Calculated properties

MnPtZn2 (Fm-3m)
functional: r2SCAN meta-GGA
states at Fermi level with spin-orbit coupling: 0.30 per eV per atom
cohesive energy with spin-orbit coupling: 3.27 eV/atom

ScInGeBr6 (P312)
functional: r2SCAN+rVV10
energy above hull: 121 meV/atom
cohesive energy: 3.40 eV/atom
density: 4.02 g/cm³

shannonite (Pb2O(CO3))
functional: r2SCAN shifted to the HSE06 gap
onset of direct absorption at 1 per μm: 4.59 eV
calculated onset above band gap: 0.08 eV
onset of direct absorption at 10 per μm: 4.77 eV
direct absorption at 589 nm: 0.00 per μm
efficiency of an ideal solar cell 0.5 μm thick by direct absorption: 0.0 %

Na3AuIn3O8 (C2/m)
functional: HSE06 hybrid DFT
calculated band gap: 1.7 eV

Ca3BiTe4 (I4/mmm)
functional: r2SCAN+rVV10
plasma frequency: 4.26 eV
rms Fermi velocity: 14.7 ×10⁵ m/s
resistivity times mean free path: 39.6 ×10⁻¹⁶ Ω m²
lowest plasma frequency: 0.22 eV
highest plasma frequency: 5.22 eV
resistivity times mean free path along best axis: 26.4 ×10⁻¹⁶ Ω m²

Mn2Rh6B (Fm-3m)
functional: r2SCAN meta-GGA
states at the Fermi level: 0.72 per eV per atom

KLiCeI5 (C2/c)
functional: r2SCAN+U
volume: 45 Å³/atom

HfPt8 (I4/mmm)
functional: r2SCAN meta-GGA
nearest neighbours (Pt–Pt): 2.77 Å
nearest neighbours (Hf–Pt): 2.79 Å

Y2Ni2Sb (P4/mbm)
functional: r2SCAN meta-GGA
colour CIELAB (L*): 79
colour CIELAB (a*): 1
colour CIELAB (b*): 4
colour CIELAB (C*): 4

CuRhS2 (P2_1/m)
functional: r2SCAN meta-GGA
volume: 18 Å³/atom

BaGa5 (P6/mmm)
functional: r2SCAN meta-GGA
shear modulus: 10.9 GPa
Young's modulus: 30.4 GPa
Poisson ratio: 0.39
density: 5.97 g/cm³
hydrostatic bulk modulus: 45.2 GPa
universal anisotropy index: 4.4

C8H8Cd2N16 (P2_1/c)
functional: r2SCAN+rVV10
electrons per atom (filled shells, H 1s): 0.6
band centre from the valence band top (filled shells, H 1s): -7.23 eV